{"compound": "Al2 P1 Sb1", "space_group": "Pmc2₁", "system": "+2.4% [001] uniaxial strain, lateral dimensions fixed", "method": "TASK", "calculated band gap [eV]": 1.90}
{"compound": "Ti2AlN", "space_group": "P63/mmc", "method": "HSE12s", "calculated band gap [eV]": 0.00, "experiment": "band gap = 0 eV (MAX phase, a metal, no gap)"}
{"compound": "As1 Mg1 Sb1 Sn1", "space_group": "R3m", "method": "HISS+SOC", "calculated band gap [eV]": 0.70}
{"compound": "Al4 As1 P3", "space_group": "P-4m2", "method": "DD-RSH-CAM", "calculated band gap [eV]": 2.17}